tungsten digermanide (WGe2) (I4/mmm), (1 1 0) surface, 11.7 Å thick by LDA => workfunction 4.64 eV
HfTaSi (Amm2) by PET-MAD-S 1.6 (machine-learned potential) => E_form -0.31 eV atom⁻¹
WGeSi (I4mm) by rev-vdW-DF2 => electronic density of states near the Fermi level (within about 0.2 eV) 0.165 states/eV per atom, mean magnitude of the group velocity on the Fermi surface 4.924 10⁵ m/s
YAlSc4In2N8 (C2/m) by LDA => mixing energy relative to YSc2InN4 and AlSc2InN4 in the P2/m structure 29.42 meV per atom
rock salt lithium bromide (0 0 1) surface (Fm-3m), 16.5 Å thick by HSE06@PBE => calculated bandgap 5.99 eV; vs expt.: bulk LiBr (NaCl structure, Fm-3m): band gap 7.6 eV
PbBr2 (Cmce), sheet, 2 layers by rev-vdW-DF2 => conduction band minimum below the vacuum level 4.47 eV
GaScO3 (1 0 0) surface (C2/m), 6.3 Å thick by MACE-MPA-0 (machine-learned potential) => surface energy γ 0.50 J/m^2
Al6As2PSb3 (Cm), (010) surface, 18.7 Å film by PBEsol => calculated bandgap 0.40 eV
CoNiSi2As2 (R3m), neutral silicon vacancy (next to 6 As, 3 Co and 1 Ni), 24-site supercell, all Δμ = 0 relative to the elemental phases by PET-MAD-S 1.6 (machine-learned potential) => ΔEf -0.83 eV
PtCu2Al2 (C2/m), (001) surface, 8.9 Å film by PBEsol (remark: doubtful: it includes the strain energy of another functional's geometry) => surface energy γ 1.65 J/m^2
AlB2-type yttrium diboride (P6/mmm), chlorine substitutional on boron, 1-in-16 doping, with -1% equibiaxial strain parallel to (0001) by TPSS (remark: doubtful: it includes the strain energy of another functional's geometry) => substitution energy 0.90 eV
In3Ga2P2As3 (R3m) by PBEsol => C33 126.5 GPa, C44 22.47 GPa, Poisson's ratio (Hill) 0.301, Vickers hardness predicted by an empirical model 4.317 GPa
ordered Sn0.5Ge0.5O2 (1 0 0) surface (Pmn21), 6.2 Å thick by PBE => valence band maximum below the vacuum level 7.60 eV
InGaSeTe (P3m1), ultrathin sheet, 3-layer by PBE+D3(BJ) => average nearest-neighbour interatomic distance 2.646 Å, height difference Δz between the highest and lowest atoms 21.75 Å, mean spacing of neighbouring layers 8.279 Å
ordered Ba0.75Sr0.25 (Fm-3m) by r²SCAN => electronic density of states near the Fermi level (within about 0.4 eV) 1.462 states/eV per atom, polycrystalline shear modulus in the Voigt-Reuss-Hill approximation 5.59 GPa, Young's modulus (Voigt–Reuss–Hill average) 13.90 GPa, mixing enthalpy (reference states: Ba and Sr, both in space group Im-3m) 1.745 meV per atom, Poisson's ratio (Hill) 0.243, longitudinal sound speed in the polycrystalline material 2.231 km s⁻¹
ordered Hf0.5Zr0.5Se2 (P21/m) by HSE06@PBE => calculated bandgap 0.92 eV